{"compound": "the aqueous cleavage of the Si-O bond of Si(OH)F2-OSiH3 (a cluster model of SiO2) by HF with HCl", "system": "3 further explicit waters, etchant at 1 mol/L, its parts already together, associative path", "method": "LC-ωPBE-D3(BJ)/SMD//B3LYP-D4", "remark": "this method missed its lab check", "maximum Gibbs energy rise from the reactants or any minimum to a later transition state at 25 °C [kJ mol⁻¹]": 52.7, "log10 of the pseudo-first-order Eyring rate constant per bond in s⁻¹ at 25 °C and 1 mol/L preassociated etchant": 3.6}
{"compound": "OH⁻-induced Si–N bond scission at the Si(OH)₂-NH unit of the silicon nitride model ring Si(OH)₂NH(SiH₂NH) in water", "system": "3 further explicit waters, etchant at 1 mol/L, associative path", "method": "DLPNO-CCSD(T)/CBS//B3LYP-D4 plus ωB97M-V/SMD solvation", "remark": "this method missed its lab check; ωB97M-V's Si-N barriers are far below those from measured etch rates", "maximum Gibbs energy rise from the reactants or any minimum to a later transition state at 25 °C [kJ mol⁻¹]": 47.7, "per-bond log10 TST rate (rate in s⁻¹) for 1 M etchant at T = 25 °C": 4.4}
{"compound": "aqueous InCl₂(H₂O)-SbH₂ + HBr reaction (In–Sb cleavage, InSb cluster model)", "system": "3 further explicit waters, etchant at 1 mol/L, its parts already together, a path on which the metal first binds the new group", "method": "ωB97M-V/SMD//B3LYP-D4", "remark": "this method missed its lab check; the metal has fewer neighbors than in many solids, so may react far more easily than its film; the metal may hold too few waters; ωB97M-V's barriers on metals are below measured ones", "maximum Gibbs energy rise from the reactants or any minimum to a later transition state at 25 °C [kJ mol⁻¹]": 81.3, "log10 of the pseudo-first-order Eyring rate constant per bond in s⁻¹ at 25 °C and 1 mol/L preassociated etchant": -1.5}
{"compound": "the aqueous cleavage of the Ge-Ge bond of GeH2(GeH3)-GeH3 (a cluster model of germanium) by HF2⁻ with NH4⁺", "system": "3 further explicit waters, etchant at 1 mol/L, its parts already together, an alternative to the lowest path found, direct path with no adduct", "method": "r2SCAN-D4/SMD//B3LYP-D4", "remark": "this method missed its lab check; rough, as a constrained structure stands in for a saddle; ωB97M-V's barriers for Ge and SiGe are far above those from measured etch rates", "maximum Gibbs energy rise from the reactants or any minimum to a later transition state at 25 °C [kJ mol⁻¹]": 162.1}
{"compound": "OH⁻-induced rupture of the Ge–Ge bond in the model germanium cluster Ge(GeH₃)(OH)₂-GeH₃ in water with N(CH₃)₄⁺ present", "system": "3 further explicit waters, etchant at 1 mol/L, its parts already together, associative path", "method": "ωB97M-V/C-PCM//B3LYP-D4", "remark": "this method missed its lab check; ωB97M-V's barriers for Ge and SiGe are far above those from measured etch rates", "maximum Gibbs energy rise from the reactants or any minimum to a later transition state at 25 °C [kJ mol⁻¹]": 48.6, "log10 of the pseudo-first-order Eyring rate constant per bond in s⁻¹ at 25 °C and 1 mol/L preassociated etchant": 4.3}
{"compound": "Ge wet-etch step modeled by Ge-Ge cleavage of the Ge(OH)₃-GeH₃ cluster with HF in water", "system": "3 further explicit waters, etchant at 1 mol/L, an alternative to the lowest path found, associative path", "method": "ωB97M-V/C-PCM//B3LYP-D4", "remark": "this method missed its lab check; ωB97M-V's barriers for Ge and SiGe are far above those from measured etch rates", "maximum Gibbs energy rise from the reactants or any minimum to a later transition state at 25 °C [kJ mol⁻¹]": 164.5}
{"compound": "the aqueous cleavage of the Si-N bond of Si(CH3)2(NH2)-NHSiH3 (a cluster model of SiCN) by HF", "system": "3 further explicit waters, etchant at 1 mol/L, associative path", "method": "PBE0-D3(BJ)/SMD//B3LYP-D4", "remark": "this method missed its lab check; probably overstates the barrier, as another protonated group would leave first; ωB97M-V's Si-N barriers are far below those from measured etch rates", "maximum Gibbs energy rise from the reactants or any minimum to a later transition state at 25 °C [kJ mol⁻¹]": 50.8, "per-bond log10 TST rate (rate in s⁻¹) for 1 M etchant at T = 25 °C": 3.9}
{"compound": "aqueous SiH₃-SnH₃ + HF reaction (Si–Sn cleavage, SiGeSn cluster model)", "system": "3 further explicit waters, etchant at 1 mol/L, associative path", "method": "ωB97M-V/C-PCM//B3LYP-D4", "remark": "this method missed its lab check; rough, as its top isn't a saddle", "maximum Gibbs energy rise from the reactants or any minimum to a later transition state at 25 °C [kJ mol⁻¹]": 89.5, "per-bond log10 TST rate (rate in s⁻¹) for 1 M etchant at T = 25 °C": -2.9}
{"compound": "aqueous cleavage of the B-N bond of B(OH)2-NHB(NH2)2 (a cluster model of boron nitride) by water (helped by H3PO4)", "system": "3 further explicit waters, etchant at 1 mol/L, an alternative to the lowest path found, associative path", "method": "LC-ωPBE-D3(BJ)/SMD//B3LYP-D4", "remark": "this method missed its lab check", "maximum Gibbs energy rise from the reactants or any minimum to a later transition state at 25 °C [kJ mol⁻¹]": 45.3}
{"compound": "aqueous Si-N acid hydrolysis of Si(NH₂)₃-NHSi(NH₂)₃ (SiN cluster model) with H₃O⁺", "system": "3 further explicit waters, etchant at 1 mol/L, a second alternative to the lowest path found, associative path", "method": "r2SCAN-D4/SMD//B3LYP-D4", "remark": "this method missed its lab check; ωB97M-V's Si-N barriers are far below those from measured etch rates", "maximum Gibbs energy rise from the reactants or any minimum to a later transition state at 25 °C [kJ mol⁻¹]": 62.8}
{"compound": "hydrolysis of the Si–O bond of Si(OH)₃-OH in aqueous solution", "system": "3 further explicit waters, in pure water, an alternative to the lowest path found, associative path", "method": "PBE0-D3(BJ)/SMD//B3LYP-D4", "remark": "this method missed its lab check", "maximum Gibbs energy rise from the reactants or any minimum to a later transition state at 25 °C [kJ mol⁻¹]": 88.0}
{"compound": "the aqueous cleavage of the Sn-O bond of Sn(CH3)(OH)2-OSn(OH)2CH3 (a cluster model of a tin-oxo resist) by H2PO4⁻", "system": "3 further explicit waters, etchant at 1 mol/L, a path on which the metal first binds the new group", "method": "ωB97M-V/SMD//B3LYP-D4", "remark": "this method missed its lab check; the metal has fewer neighbors than in many solids, so may react far more easily than its film; the metal may hold too few waters; ωB97M-V's barriers on metals are below measured ones; forms with a further bridge, which can be much lower, were left out", "maximum Gibbs energy rise from the reactants or any minimum to a later transition state at 25 °C [kJ mol⁻¹]": 38.7, "per-bond log10 TST rate (rate in s⁻¹) for 1 M etchant at T = 25 °C": 6.0}